r²SCAN gives a-HfO2-La2O3-SiO2-BaO (molar ratio 67.4:16.3:9.3:7) (remark: a learned potential made the glass) a low-frequency dielectric constant of 18.3. r²SCAN with HSE06's shift predicts that a-HfO2-TiO2-Al2O3-Y2O3 (molar ratio 56:29.7:10.3:4) (remark: a learned potential made the glass) has a calculated Tauc optical gap of 4.34 eV and a refractive index at 633 nm of 2.105. r²SCAN+rVV10 predicts that a-B2O3-SiO2-ZrO2 (molar ratio 29:38.7:32.3) (remark: a learned potential made the glass) has a ρ of 2.952 g/cm3, an E-modulus of 59.0 GPa, an avg. CN of cations of 4.07, an average bond length d_avg of 1.713 Å and an energy of formation from the elements of -2.93 eV atom⁻¹. r²SCAN gives amorphous Ti62Si38 alloy (remark: a learned potential made the glass) a ρ of 4.308 g/cm3, a mean coordination number of 11.9, an average bond length d_avg of 2.806 Å and an energy of formation from the elements of -0.528 eV atom⁻¹. r²SCAN with HSE06's shift gives a-Bi2O3-La2O3-TiO2 (molar ratio 48.6:34.9:16.5) (remark: a learned potential made the glass) a calculated Tauc optical gap of 3.40 eV and a refractive index at 633 nm of 2.212. r²SCAN with HSE06's shift predicts that a-Si0.49N0.11H0.4 (ρ = 1.806 g/cm³) (remark: a learned potential made the glass; this method failed a lab check: refractive index) has a refractive index at 633 nm of 2.674. r²SCAN gives a-SnO2-Ga2O3-ZnO (molar ratio 46.4:19:34.5) (remark: a learned potential made the glass) a low-frequency dielectric constant of 14.7. r²SCAN predicts that amorphous TiO2-doped HfO2 (14 mol% TiO2) (remark: a learned potential made the glass) has a low-frequency dielectric constant of 21.9. r²SCAN+rVV10 gives a-Te35Ge33Se32 (remark: a learned potential made the glass) a ρ of 4.897 g/cm3, an E-modulus of 19.7 GPa, a mean coordination number of 2.67, an average bond length d_avg of 2.529 Å and an energy of formation from the elements of -0.0615 eV atom⁻¹. r²SCAN gives a-SiO0.36N1.09 (remark: a learned potential made the glass) a low-frequency dielectric constant of 7.36. r²SCAN gives a-Se55Ge22As13S10 (remark: a learned potential made the glass) a low-frequency dielectric constant of 8.74. r²SCAN+rVV10 predicts that a-In2O3-SnO2-Ga2O3 (39.7 mol% In2O3 and 19 mol% Ga2O3, balance SnO2) (remark: a learned potential made the glass) has a ρ of 6.500 g/cm3, an E-modulus of 118 GPa, an avg. CN of cations of 5.46, an average bond length d_avg of 2.082 Å and an energy of formation from the elements of -1.82 eV atom⁻¹. r²SCAN predicts that amorphous Zr32Al29Hf25Si14 oxide (remark: a learned potential made the glass) has a low-frequency dielectric constant of 13.4. r²SCAN gives a-SiO2-Al2O3-Y2O3 (molar ratio 66.7:22:11.3) (remark: a learned potential made the glass) a low-frequency dielectric constant of 7.17. r²SCAN with HSE06's shift gives amorphous In61Zn24Sn10Hf5 oxide (remark: a learned potential made the glass) a refractive index at 633 nm of 2.125. r²SCAN with HSE06's shift predicts that amorphous Al57Y33Hf10 oxynitride with 22% N (remark: a learned potential made the glass) has a calculated Tauc optical gap of 4.33 eV and a refractive index at 633 nm of 1.971. r²SCAN with HSE06's shift predicts that a-Se76Si24 (remark: a learned potential made the glass; this method failed a lab check: Tauc gap, between like materials) has a calculated Tauc optical gap of 1.93 eV. r²SCAN with HSE06's shift predicts that a-SnO2-In2O3-ZnO (23.5 mol% In2O3 and 12.3 mol% ZnO, balance SnO2) (remark: a learned potential made the glass) has a calculated Tauc optical gap of 2.09 eV and a refractive index at 633 nm of 2.098. r²SCAN+rVV10 gives a-Hf0.6Mg0.4O1.24N0.24 (remark: a learned potential made the glass) a ρ of 7.702 g/cm3, an E-modulus of 147 GPa, an avg. CN of cations of 5.58, an average bond length d_avg of 2.085 Å and an energy of formation from the elements of -3.12 eV atom⁻¹. r²SCAN with HSE06's shift gives a-SnO2-SiO2-In2O3-Ga2O3 (molar ratio 63.4:27.3:6:3.3) (remark: a learned potential made the glass) a calculated Tauc optical gap of 2.82 eV and a refractive index at 633 nm of 1.908. r²SCAN with HSE06's shift gives a-ZnO-B2O3-SiO2 (molar ratio 49.7:24.2:26.1) (remark: a learned potential made the glass) a calculated Tauc optical gap of 4.61 eV and a refractive index at 633 nm of 1.630. r²SCAN predicts that a-Si0.88B0.12O0.93N0.67 (remark: a learned potential made the glass) has a low-frequency dielectric constant of 5.18. r²SCAN with HSE06's shift predicts that a-HfO2-ZrO2-Ta2O5 (molar ratio 42.5:42.5:14.9) (remark: a learned potential made the glass) has a calculated Tauc optical gap of 4.95 eV and a refractive index at 633 nm of 2.147. r²SCAN gives amorphous Si oxynitride with 62% N (remark: a learned potential made the glass) a low-frequency dielectric constant of 7.08.